HfNb2C2 (C2/m), Zr substituting for Hf, 1 in 7 by DFT-LDA (remark: doubtful: it includes the strain energy of another functional's geometry) -> substitution energy 0.06 eV
GaTa2C MAX phase, S at the C position, 1 in 8 by r²SCAN (remark: doubtful) -> substitution energy 2.56 eV
tetragonal copper zinc tin selenide (Cu2ZnSnSe4) (No. 121), In at the Cu position, 1 in 10 by r2SCAN+SOC (remark: doubtful) -> substitution energy 0.51 eV
trigonal GST147, Ir at the Ge position, 1 in 4 by r2SCAN+rVV10 -> substitution energy 0.83 eV
monoclinic ThSrK2Se4 (No. 10), Ce at the Th position, 1 in 4 by SevenNet-0 (machine-learned potential) -> substitution energy 0.49 eV
tetragonal SnGa3Ag12 (No. 123), Pb at the Ga position (site 2 of 2), 1 in 6 by MACE-MPA-0 (machine-learned potential) (remark: doubtful: it relaxed to a cell whose proportions differ from the given one's by over 8%) -> substitution energy 0.50 eV
triclinic Cu2CaSb2O4Se2 (No. 2), As at the Se position, 1 in 8 by PET-OMat-S (machine-learned potential) (remark: doubtful: it includes the strain energy of another functional's geometry) -> substitution energy 0.84 eV
tetragonal SnCu2 (No. 129), In at the Sn position, 1 in 8 by PET-OMat-S (machine-learned potential) -> substitution energy 0.17 eV
tetragonal V2MgO4 (No. 141), Bi at the vanadium position, 1 in 8 by r²SCAN (remark: doubtful: the reference from which the result counts may be unsound) -> substitution energy 5.23 eV
beta-Mn-type Al2Mo3C, Cu at the Mo position, 1 in 12 by GGA-PBEsol -> substitution energy 0.87 eV
monoclinic Al2In3As4Sb (No. 5), Zn at the Al position (next to 4 As), 1 in 6 by HSE (remark: doubtful: it includes the strain energy of another functional's geometry) -> substitution energy 1.15 eV
chalcopyrite AgAlS2 (I-42d), Pt substituting for Al, 1 in 10 by DFT-LDA (remark: doubtful: it includes the strain energy of another functional's geometry) -> substitution energy 4.40 eV
orthorhombic Al4Ni3Ru (No. 65), Au at the Ru position, 1 in 4 by HSE -> substitution energy 1.65 eV
Hf2TiNi (P4/mmm), Nb substituting for Hf, 1 in 16 by OFR2 (remark: doubtful: it includes the strain energy of another functional's geometry) -> substitution energy 0.40 eV
tetragonal Bi2Pd9Pt (No. 123), Ni at the Pd position (site 2 of 4), 1 in 18 by BEEF-vdW (remark: doubtful: it includes the strain energy of another functional's geometry) -> substitution energy 0.68 eV
trigonal Zr3S2Te4 (No. 156), Hf at the Zr position (site 2 of 3), 1 in 12 by rVV10 -> substitution energy 0.25 eV
Ge (P43212), Bi substituting for Ge (site 1 of 2), 1 in 48 by r2SCAN+SOC (remark: doubtful: it includes the strain energy of another functional's geometry) -> substitution energy 1.32 eV
trigonal Zr5Te6 (No. 164), S at the Te position (site 3 of 3), 1 in 18 by PET-MAD-S 1.6 (machine-learned potential) -> substitution energy -0.94 eV
monoclinic gallium(I) tetrachloroaluminate (GaAlCl4) (No. 14), S at the Cl position (site 2 of 4), 1 in 16 by DFT-LDA (remark: doubtful: it includes the strain energy of another functional's geometry) -> substitution energy 2.18 eV
pyrite-type palladium diselenide, Ti at the Pd position, 1 in 8 by r2SCAN+SOC (remark: doubtful: it includes the strain energy of another functional's geometry) -> substitution energy -1.77 eV
TiNbFe4 (F-43m), Co substituting for Fe, 1 in 16 by mBEEF (remark: doubtful: it includes the strain energy of another functional's geometry) -> substitution energy -0.11 eV
cubic rhenium(VI) oxide, Se at the O position, 1 in 24 by SevenNet-0 (machine-learned potential) -> substitution energy 3.60 eV
tetragonal iron distannide (FeSn2) (No. 140), Rh at the Fe position, 1 in 8 by r²SCAN (remark: not the ground state) -> substitution energy -1.36 eV
monoclinic hafnium triselenide (HfSe3) (No. 11), Nb at the Se position (site 1 of 3), 1 in 24 by PET-MAD-S 1.6+D3(BJ) (machine-learned potential) -> substitution energy -0.30 eV
rhombohedral PbAgNa2Cl6 (No. 146), S at the Cl position (site 2 of 2), 1 in 24 by r²SCAN -> substitution energy 2.20 eV
SnGe3 (P-1), P substituting for Sn (next to 2 Ge and 2 Sn), 1 in 8 by BEEF-vdW (remark: doubtful: it includes the strain energy of another functional's geometry) -> substitution energy 0.01 eV
orthorhombic Al2Zr5Sb (No. 69), Bi at the Sb position, 1 in 4 by LAK (remark: doubtful: it includes the strain energy of another functional's geometry) -> substitution energy 1.12 eV
trigonal Bi2La3S (No. 164), C at the S position, 1 in 4 by PET-OMat-S (machine-learned potential) -> substitution energy 4.72 eV
rock-salt gallium monotelluride (No. 225), Pt at the Ga position, 1 in 27 by GGA-PBEsol (remark: doubtful) -> substitution energy -0.76 eV
tetragonal Zn2GeSiAs4 (No. 121), Ga at the Si position, 1 in 4 by r2SCAN+SOC -> substitution energy -0.29 eV
monoclinic PbIn2ThTe4 (No. 10), Sb at the Te position (next to 3 In, 2 Pb and 1 Th), 1 in 16 by r2SCAN+rVV10 (remark: doubtful: it includes the strain energy of another functional's geometry) -> substitution energy 1.14 eV
trigonal SnPb2Se2Te (No. 164), I at the Te position, 1 in 4 by PET-OMAD-S (machine-learned potential) -> substitution energy -0.18 eV